Computed values

Formula & Symmetry & System & Functional & Remark & Result \\
\hline
AlCu & P4/mmm & +2.25% biaxial strain in the (001) plane, other dimensions held & DFT-r2SCAN & - & density of states within about 0.2 eV of the Fermi level 0.301 states/eV per atom; mean Fermi velocity 9.337 10⁵ m/s; mean in-plane stress, positive in tension 5.888 GPa \\
Au3Ag2In2Sn2 & Imm2 & -1.5% biaxial strain in the (100) plane & DFT-PBE & - & lattice constant a 4.684 Å; lattice constant b 4.615 Å; lattice constant c 19.55 Å; density 10.01 g/cm³; mean distance to the nearest neighbour 2.810 Å; shortest distance from Au to its first shell of neighbours 2.796 Å \\
RbZnVF6 & Imma & - & DFT-r2SCAN & - & largest spin moment on one atom 1.860 μB \\
PbSi$_6$C$_5$Ge$_2$ & R3m & - & DFT (LDA) & - & density of states within about 0.4 eV of the Fermi level 0.144 states/eV per atom \\
TaOS & Cmmm & - & DFT-PBE & - & density of states within about 0.2 eV of the Fermi level 0.508 states/eV per atom \\
ZnGeO$_3$ & R$\bar{3}$ & on the lattice of ZnSnO3 & PET-MAD-S 1.6 (machine-learned potential) & - & lowest optical phonon at the zone centre (negative if imaginary) 64.62 cm⁻¹ \\
InGaAlSb$_3$ & P3m1 & - & DFT-PBEsol & - & formation energy -0.08 eV per atom \\
TiW$_2$NbSi$_4$ & Pmm2 & - & WC & - & density of states within about 0.2 eV of the Fermi level 0.484 states/eV per atom \\
MnNiH$_4$ & Cmmm & - & vdW-DF-C09 & doubtful: it includes the strain energy of another functional's geometry & formation energy 0.02 eV per atom \\
PbSi5Ge4C2 & Cm & +1.5% biaxial strain in the (001) plane & SCAN & - & density of states within about 0.4 eV of the Fermi level 0.093 states/eV per atom \\
Mn$_2$Rh$_3$Ni$_3$ & P$\bar{4}$m2 & - & DFT-PBE & - & density 9.852 g/cm³; mean distance to the nearest neighbour 2.578 Å; lattice constant a 3.682 Å; lattice constant c 7.393 Å; mean distance from the Rh site to its 12 nearest neighbours 2.616 Å \\
IrCoNi$_2$Si$_4$ & Pm & +3% biaxial strain in the (001) plane & DFT-r2SCAN & - & density of states within about 0.2 eV of the Fermi level 0.343 states/eV per atom \\